First-principles data

According to DFT-PBEsol, Ni<sub>2</sub>PdMn [I-4m2] (remark: not the ground state) has a formation energy per atom of -0.03 eV atom⁻¹.
According to PBE0@PBE, a nanosheet of indium monosulfide (two layers, parallel, S over In) has a computed VBM–CBM gap of 2.74 eV.